Calculated properties

Formula, Space group, Theory, Result
Sr3Y4O9, R3, hybrid DFT (HSE06), calculated band gap 5.21 eV
CaAgAs, I4/mmm, hybrid DFT (HSE06), energy of formation -0.69 eV per atom